First-principles data

NbPdZn2 (P4/mmm, #123) was studied in r²SCAN, where its formation energy per atom equals -0.31 eV atom⁻¹.

Cd3Cr9AsS15 (Pm, #6) was studied in r²SCAN, where its cell volume per atom equals 19.2 Å^3/atom.

Gd2TaO5 (P-1, #2) was studied in r²SCAN (remark: the magnetic order is undecided), where its maximum local moment m_max equals 6.85 Bohr magnetons, its magnetization equals 0.00 T and its E(lowest non-FM order) − E(FM) equals -4 meV per magnetic atom.

Within r²SCAN, In2W2O5 (P21, #4) is found to have a ρ of 8.31 g/cm³, a ΔE vs. competing phases of 74 meV atom⁻¹, a cohesion energy of 5.56 eV atom⁻¹ and a density of states at the Fermi level of 0.19 per eV per atom.

Within r2SCAN+U, monoclinic wolframite-type CuWO4 (P2/c) is found to have a theoretical energy band gap of 1.96 eV. As measured, CuWO4 (P-1) has a band gap of 2.3 eV.

Ge3WN4 (P63, #173) was studied in r²SCAN, where its theoretical energy band gap equals 1.44 eV.

HgNiO2 (P63/mmc, #194) was studied in r2SCAN+U, where its energy lowering from the most stable collinear to a spiral spin structure equals 0.7 meV per magnetic atom, its spin rotation per unit length along the spiral propagation direction equals 760 ° per nm, its spin-spiral period equals 5 angstrom and its spin-spiral turn angle between the closest neighbors that turn, measured from collinear alignment equals 60 degrees.

Ti3Mn3GeSi2 (P-62m, #189) was studied in PBEsol, where its shear modulus equals 118 GPa and its elastic modulus equals 296 GPa.

Within r2SCAN+rVV10, In2GeSe5 (Cmce, #64) is found to have a cell volume per atom of 28.2 Å^3/atom.

ZrNiP2 (P4/nmm, #129) was studied in r²SCAN, where its theoretical energy band gap equals 0.00 eV.

TiNb4Te2Se6 (P63/mmc, #194) was studied in PBEsol (remark: the magnetic order is undecided), where its magnetic moment equals 0.00 μ_B/atom.

Within r²SCAN, the (311) surface plane of niobyl phosphate (C2/c, #15) is found to have an E_surf of 0.35 J m-2.

Within r²SCAN, La2PdIrO6 (Pnma, #62) is found to have a ρ of 8.19 g/cm³, a ΔE vs. competing phases of 89 meV atom⁻¹ and a cohesion energy of 5.83 eV atom⁻¹.

FeIn2Se3S (P41, #76) was studied in HSE06+D3, where its formation energy per atom equals -0.71 eV atom⁻¹.

Within PET-OMat, harmonic, on a structure that the potential relaxed and DFT didn't, AgFeO(SeO3) (P21/c, #14) is found to have a minimum optical mode frequency at Γ from a machine-learning force field (MLFF, imaginary modes negative) of 37 1/cm, an ω_max(Γ) (MLIP, no LO-TO splitting) of 739 1/cm, a lowest phonon frequency at cell-doubling wavevectors from a machine-learning potential (negative if imaginary) of 21 1/cm, a frequency of the most unstable phonon mode with a machine-learned interatomic potential (negative, or 0 if all modes are stable) of 0 1/cm, a highest phonon frequency from a machine-learned interatomic potential of 739 1/cm and a ⟨ω_ph⟩ (ML potential) of 304 1/cm.

TaCo2As3 (Pmn21) was studied in r2SCAN+rVV10, where its cell volume per atom equals 14.5 Å^3/atom.

Within r2SCAN+rVV10, Mg5CrAs4 (P-3m1, #164) is found to have a maximum local moment m_max of 3.63 Bohr magnetons, a magnetization of 0.23 T, an absolute spin polarisation at the Fermi level of 100 % and an E(lowest non-FM order) − E(FM) of 19 meV per magnetic atom.

Ti2MoCr (P21/m, #11) was studied in r²SCAN, where its maximum local moment m_max equals 2.70 Bohr magnetons, its magnetization equals 0.00 T, its absolute spin polarisation at the Fermi level equals 0.00 % and its E(lowest non-FM order) − E(FM) equals -252 meV per magnetic atom.

YIn4N5 (Cmc21, #36) was studied in r²SCAN, where its formation energy per atom equals -0.42 eV atom⁻¹.

Within r2SCAN+rVV10, AuWSe3 (P21/m, #11) is found to have a cell volume per atom of 23.2 Å^3/atom.

ordered Ge0.4Si0.6Se (P-4m2, #115) was studied in r2SCAN+rVV10, where its formation energy per atom equals -0.29 eV atom⁻¹.

Mn3RuSi (P212121, #19) was studied in r²SCAN, where its cell volume per atom equals 13.8 Å^3/atom.

K2Mn3F9 (Cmmm, #65) (double counting: following, bands: r2scan, kelvin: 600) was studied in r2SCAN+DMFT at 600 K, paramagnetic, where its largest screened local moment along one axis from paramagnetic DMFT equals 4.89 Bohr magnetons and its largest equal-time local moment along one axis in DMFT equals 4.90 Bohr magnetons.

Within DD-RSH-CAM, pyrite-type SiN2 is found to have a theoretical excess of the smallest direct bandgap over the fundamental bandgap at the DD-RSH-CAM level of 0.65 eV.